Crystal, System, Theory, Remark, Iridium vacancy migration barrier in the [-101] direction [eV], Iridium vacancy migration barrier in the [1-21] direction [eV], Diffusion barrier of the Ir self-interstitial along [-101] [eV], Diffusion barrier of the Ir self-interstitial along [1-21] [eV]
Ir self-diffusion along the coincidence interface of Ir(111) with N-terminated wurtzite AlN(000-1), "coincidence-site match of 4:3 surface cells, θ = 30°, AlN strain 1%, 1%", RPBE, the same calculation in r2SCAN missed its lab check; an idealized interface, 1.38, 1.38, 2.25, 2.25
Ir self-diffusion along the coincidence interface of Ir(111) with N-terminated TiN(111), "coincidence-site match of 16:13 surface cells, θ = 13.9°, TiN strain 0.8%, 0.8%", PBEsol, the same calculation in r2SCAN missed its lab check; an idealized interface, 1.96, 1.96, 1.84, 1.84
Ir self-diffusion along the coincidence interface of Ir(111) with Si-terminated 3C-SiC(111), "coincidence-site match of 4:3 surface cells, θ = 30°, SiC strain 1.9%, 1.9%", PBEsol, the same calculation in r2SCAN missed its lab check; an idealized interface, 2.45, 2.45, 1.26, 1.26